r2SCAN+rVV10 with HSE06 band edges run on rhombohedral Bi₂Se₃, rhenium atom occupying a bismuth lattice site, with chemical potentials relative to the elements of 0 eV for Re and 0 eV for Bi (remark: the defect may not keep this charge in a larger cell; not checked against measurements) finished: formation energy with Fermi level at valence band top (charge +4) = 1.44 eV, formation energy with Fermi level at valence band top (charge +3) = 1.34 eV
r2SCAN with HSE06 band edges run on beta-MoSi₂ (P6₂22), interstitial phosphorus atom, in the growth that favours it most, with chemical potentials relative to the elements of -0.27 eV for P (remark: an unsure finite-size correction; a lower state may be missing; not checked against measurements) finished: formation energy with Fermi level at valence band top (charge +3) = 7.21 eV, formation energy with Fermi level at valence band top (charge +2) = 7.43 eV, formation energy with Fermi level at valence band top (charge +1) = 7.22 eV, formation energy with Fermi level at valence band top (charge 0) = 7.58 eV
HSE06 hybrid DFT run on rhombohedral YOF, carbon atom occupying an yttrium lattice site, with the pure elements as reservoirs (remark: an unsure finite-size correction; a hybrid suits this metal reservoir poorly; not checked against measurements) finished: formation energy with Fermi level at valence band top (charge -5) = 36.96 eV
r2SCAN+rVV10 with HSE06 band edges run on triclinic Ge₄SeS₃ (P1̄), interstitial tantalum atom, an ordered alloy, in the growth that favours it most, with chemical potentials relative to the elements of -2.44 eV for Ta (remark: a lower state may be missing; an unsure finite-size correction; not checked against measurements) finished: formation energy with Fermi level at valence band top (charge +5) = 1.99 eV
r2SCAN+rVV10 with HSE06 band edges run on tetragonal GaAlSb₂ (P4̄m2), interstitial silver atom, an ordered alloy, in the growth that favours it most, with chemical potentials relative to the elements of 0 eV for Ag (remark: a lower state may be missing; the guest may have taken a host atom's site; not checked against measurements) finished: formation energy with Fermi level at valence band top (charge -1) = 2.61 eV
r2SCAN with HSE06 band edges run on HfZrO₄ (P2₁), silver atom occupying a hafnium lattice site, an ordered alloy, in the growth that favours it most, with chemical potentials relative to the elements of 0 eV for Ag and -9.21 eV for Hf (remark: not checked against measurements) finished: formation energy with Fermi level at valence band top (charge +1) = 3.06 eV, formation energy with Fermi level at valence band top (charge 0) = 3.80 eV, formation energy with Fermi level at valence band top (charge -1) = 5.12 eV, formation energy with Fermi level at valence band top (charge -2) = 7.15 eV, formation energy with Fermi level at valence band top (charge -3) = 10.13 eV, formation energy with Fermi level in mid gap = 1.45 eV
r2SCAN with HSE06 band edges run on normal spinel MgAl₂O₄, hafnium atom occupying a magnesium lattice site, in the growth that favours it most, with chemical potentials relative to the elements of -0.85 eV for Hf and -0.96 eV for Mg (remark: not checked against measurements) finished: formation energy with Fermi level at valence band top (charge -1) = 12.16 eV, formation energy with Fermi level at valence band top (charge -2) = 19.63 eV
r2SCAN with HSE06 band edges run on hexagonal GeO₂, cobalt atom occupying a germanium lattice site, in the growth that favours it most, with chemical potentials relative to the elements of -1.77 eV for Co and -3.08 eV for Ge (remark: not checked against measurements) finished: formation energy with Fermi level at valence band top (charge +1) = 0.80 eV, formation energy with Fermi level at valence band top (charge 0) = 2.00 eV, formation energy with Fermi level at valence band top (charge -1) = 5.37 eV, formation energy with Fermi level at valence band top (charge -2) = 10.72 eV, formation energy with Fermi level in mid gap = 2.00 eV
r2SCAN with HSE06 band edges run on monoclinic WO₃ (P2₁/c), arsenic atom occupying an oxygen lattice site, on the 4e site with 2 W neighbours at a mean 1.91 Å, in the growth that favours it most, with chemical potentials relative to the elements of 0 eV for As and -2.3 eV for O (remark: a lower state may be missing; an unsure finite-size correction; not checked against measurements) finished: formation energy with Fermi level at valence band top (charge +7) = -14.39 eV, formation energy with Fermi level in mid gap = -3.52 eV
r2SCAN with HSE06 band edges run on monoclinic InAl₇N₈ (Cm), interstitial potassium atom, an ordered alloy, with chemical potentials relative to the elements of -1.32 eV for K (remark: a lower state may be missing; not converged with the cell's size; not checked against measurements) finished: formation energy with Fermi level at valence band top (charge -1) = 15.75 eV
HSE06 hybrid DFT run on α-Si₃N₄ (P31c), interstitial manganese atom, with the pure elements as reservoirs (remark: a lower state may be missing; a hybrid suits this metal reservoir poorly; not checked against measurements) finished: formation energy with Fermi level at valence band top (charge -2) = 14.31 eV
r2SCAN with HSE06 band edges run on cubic InAl₃P₄ (P4̄3m), palladium atom occupying an indium lattice site, an ordered alloy, in the growth that favours it most, with chemical potentials relative to the elements of -0.79 eV for Pd and -0.4 eV for In (remark: an unsure finite-size correction; not checked against measurements) finished: formation energy with Fermi level at valence band top (charge -3) = 8.06 eV
r2SCAN with HSE06 band edges run on Aurivillius-phase SrBi₂Ta₂O₉ (Cmc2₁), phosphorus atom occupying an oxygen lattice site, on the 8b site with 1 Ta neighbours at a mean 1.89 Å, in the growth that favours it most, with chemical potentials relative to the elements of -3.95 eV for P and -2.25 eV for O (remark: not checked against measurements) finished: formation energy with Fermi level at valence band top (charge -1) = 9.69 eV
r2SCAN with HSE06 band edges + a hydrogenic model with r2SCAN's band mass run on tetragonal PbTiO3 (P4mm), Li on Pb's site, in the growth that favours it most, with chemical potentials relative to the elements of -3.05 eV for Li and -1.59 eV for Pb (remark: not checked against measurements) finished: formation energy with Fermi level at valence band top (charge 0) = 1.72 eV
r2SCAN with HSE06 band edges run on cubic MgZn₇Se₈ (F4̄3m), interstitial titanium atom, an ordered alloy, in the growth that favours it most, with chemical potentials relative to the elements of -0.95 eV for Ti (remark: a lower state may be missing; an unsure finite-size correction; not checked against measurements) finished: formation energy with Fermi level at valence band top (charge +4) = -1.24 eV, formation energy with Fermi level at valence band top (charge +3) = -1.00 eV
r2SCAN with HSE06 band edges run on cubic BN (F4̄3m), cadmium atom occupying a boron lattice site, in the growth that favours it most, with chemical potentials relative to the elements of 0 eV for Cd and -1.6 eV for B (remark: not converged with the cell's size; not checked against measurements) finished: formation energy with Fermi level at valence band top (charge -1) = 12.62 eV, formation energy with Fermi level in mid gap = 9.73 eV